Nb$_2$Si$_3$C$_5$ (space group P3m1), Ge dopant on a C site (Ge$_{C}$) (site 3 of 5), 1 out of 20; HSE06; density of states within about 0.4 eV of the Fermi energy: 0.262 states/eV per atom
Hf$_2$Pt$_3$Pd$_3$ (space group P6$_3$/mmc); PBEsol; density of states within about 0.4 eV of the Fermi energy: 0.171 states/eV per atom
Co$_5$NiAgCu (space group P2), neutral Ag monovacancy (V$_{Ag}$), 32-atom simulation cell; PBEsol; density of states within about 0.4 eV of the Fermi energy: 1.194 states/eV per atom; spin polarization ratio near the Fermi energy: -72.00 %; cell spin magnetic moment: 36.43 μ_B; largest atomic spin magnetic moment: 1.840 μ_B
Ag$_2$CuAl$_2$ (space group R3m), neutral Ag on the Cu site (Ag$_{Cu}$), 35-atom simulation cell; HSE06; density of states within about 0.4 eV of the Fermi energy: 0.248 states/eV per atom
TiRh3 (space group Pm-3m), Ru substituting for Ti, 1 in 8; BEEF-vdW; density of states within about 0.4 eV of the Fermi energy: 0.905 states/eV per atom
VNbMo$_2$O$_{10}$ (space group P4mm), neutral Nb self-interstitial (Nb$_{i}$), 28-atom simulation cell; PBEsol; density of states within about 0.4 eV of the Fermi energy: 0.287 states/eV per atom; spin polarization ratio near the Fermi energy: 15.27 %; cell spin magnetic moment: 0.797 μ_B; largest atomic spin magnetic moment: 0.450 μ_B
TiPd2 (space group I4/mmm); vdW-DF; density of states within about 0.4 eV of the Fermi energy: 0.636 states/eV per atom
Ti10PdSb5 (space group C2), neutral Ti-on-Sb antisite (next to 10 Ti), 32-atom cell; r2SCAN+D3(BJ)-ATM; density of states within about 0.4 eV of the Fermi energy: 0.910 states/eV per atom
Mn2Fe3Pd3Ni2 (space group P4mm); vdW-DF-cx (remark: not the ground state); density of states within about 0.4 eV of the Fermi energy: 0.892 states/eV per atom; spin polarization ratio near the Fermi energy: -49.78 %; largest atomic spin magnetic moment: 3.757 μ_B
Ca$_2$MgZn$_4$Al$_3$ (space group C222), Ni dopant on an Al site (Ni$_{Al}$) (5-fold site), 1 out of 9; LDA; density of states within about 0.4 eV of the Fermi energy: 0.486 states/eV per atom
TaSn$_2$S$_2$Se$_4$ (space group P3m1), neutral Se on the S site (Se$_{S}$) (next to 3 Sn), 36-atom simulation cell; SCAN+rVV10; density of states within about 0.4 eV of the Fermi energy: 0.236 states/eV per atom
Ba$_2$Ga$_3$Al$_4$Ge (space group P-4m2), Cu dopant on a Ge site (Cu$_{Ge}$), 1 out of 4; LDA; density of states within about 0.4 eV of the Fermi energy: 0.292 states/eV per atom
Sr$_2$Rh$_4$PdSb$_3$ (space group P-4m2); optB88-vdW; density of states within about 0.4 eV of the Fermi energy: 0.738 states/eV per atom
Y$_6$SbTe$_3$S$_2$ (space group C2/m); r2SCAN+SOC; density of states within about 0.4 eV of the Fermi energy: 0.403 states/eV per atom
Sr$_2$Ni$_2$Pd$_4$Sn (space group C2); PBEsol; density of states within about 0.4 eV of the Fermi energy: 0.643 states/eV per atom; G$_{VRH}$: 30.79 GPa; Young's modulus E in the Hill approximation: 83.87 GPa; highest Γ-point phonon frequency of the simulation cell: 228.9 cm⁻¹; enthalpy of mixing ΔH$_{mix}$ from the C2/m end members Sr$_2$Pd$_6$Sn and Sr$_2$Ni$_6$Sn: 21.86 meV per atom; isotropic Poisson ratio (VRH): 0.362
V3Ru (space group Cmcm), Ta substituting for V (site 1 of 2), 16.7% Ta; HSE06; density of states within about 0.4 eV of the Fermi energy: 0.468 states/eV per atom
Mn$_8$Co$_{10}$NiPd (space group I4/mmm); PBEsol; density of states within about 0.4 eV of the Fermi energy: 1.136 states/eV per atom; spin polarization ratio near the Fermi energy: 26.26 %; largest atomic spin magnetic moment: 2.704 μ_B; enthalpy of mixing ΔH$_{mix}$ from the P4/mmm end members Mn$_4$Co$_5$Ni and Mn$_4$Co$_5$Pd: 8.341 meV per atom
Sc$_5$SiTe$_5$ (space group P-1), neutral Sc monovacancy (V$_{Sc}$) (site 2 of 3), 33-atom simulation cell; HSE03; density of states within about 0.4 eV of the Fermi energy: 0.114 states/eV per atom
UPS (space group P4/nmm); PBEsol+SOC (remark: doubtful); density of states within about 0.4 eV of the Fermi energy: 1.381 states/eV per atom; largest atomic spin magnetic moment: 1.231 μ_B; maximum on-site orbital magnetic moment (absolute value): 1.568 μ_B [lab value: ordered moment = 1.6 μB (ZrSiS type, for U)]
TiCu2Al (space group P4mm), neutral Ti vacancy (site 1 of 3), 48-atom cell; PBEsol; density of states within about 0.4 eV of the Fermi energy: 0.423 states/eV per atom
Hf$_4$CN$_2$ (space group I-4m2), B dopant on a N site (B$_{N}$) (site 1 of 2), 1 out of 10; PBEsol; density of states within about 0.4 eV of the Fermi energy: 0.462 states/eV per atom
HfMoN (space group P3m1), neutral Mo vacancy, 27-atom cell; SCAN+rVV10; density of states within about 0.4 eV of the Fermi energy: 0.364 states/eV per atom
NaCl-type scandium monoselenide, I dopant on a Se site (I$_{Se}$), 1 out of 16; PBEsol+SOC; density of states within about 0.4 eV of the Fermi energy: 0.659 states/eV per atom
PdBiSe (space group P3m1); HISS; density of states within about 0.4 eV of the Fermi energy: 0.335 states/eV per atom